DFT results

formula & space group & system & theory & remark & result \\
\hline
PtGe/Si (111) & - & - & r2SCAN & - & interface energy 0.0775 J/m² \\
Ir (111) on rutile-structured SnO2 (110) & - & - & r2SCAN+rVV10 & this method failed a lab check: a work of adhesion's change between two substrates & work of separation 1.77 J/m²; work of adhesion (at most twice the metal's surface energy) 1.77 J/m²; contact angle 113 degrees \\
Si (110) [Fd-3m] on AlN (11-20) [P63mc] & - & - & r2SCAN+rVV10 & - & work of separation 2.36 J/m²; shortest distance across 1.80 Å; interface dipole 1.53 eV \\
Pm-3m BaZrO3(100) on Pnma SrZrO3(010) & - & - & r2SCAN+rVV10 & - & work of separation 2.82 J/m²; shortest distance across 2.08 Å; interface dipole 1.38 eV \\
Ca2NH & Fd-3m & - & r2SCAN & - & computed band gap 1.92 eV \\
AlAs (111)B [F-43m] on Zn3Mo2O9 (001) [P21/m], fit 2 & - & - & r2SCAN+rVV10 & - & work of separation 1.30 J/m²; shortest distance across 1.72 Å; interface dipole -0.00906 eV \\
PbS (110) [Fm-3m]/Y2O3 (110) [Ia-3] & - & - & r2SCAN+rVV10 with HSE06 band edges & - & valence offset (film less substrate) 2.30 eV; conduction offset (film less substrate) -2.93 eV \\
IrO2 (110) [P42/mnm] on RbI (100) [Fm-3m] & - & - & r2SCAN+rVV10 & this method failed a lab check: work of separation & work of separation 0.809 J/m² \\
Cu2ZnSiTe4 (103) [I-42m]/Ba2TiO4 (010) [P21/c] & - & - & r2SCAN+rVV10 with HSE06 band edges & - & valence offset (film less substrate) 2.69 eV; conduction offset (film less substrate) -2.19 eV \\
GeTe (100) [Fm-3m] on GaN (110) [F-43m] & - & - & r2SCAN+rVV10 & - & work of separation 1.13 J/m²; shortest distance across 1.92 Å; interface dipole -0.227 eV \\
SnNiHf10Sb4(001) slab & I422 & non-spin-polarized & r2SCAN & - & surface energy 1.66 J/m² \\
InAs/GaAs1−xSbx (x = 0.5625) (substrate: InP(001)) & - & - & HSE06 + spin-orbit coupling & - & electron barrier from the first layer into the second 0.669 eV; hole barrier from the first layer into the second -0.295 eV; computed first layer's gap 0.319 eV; computed second layer's gap 0.693 eV \\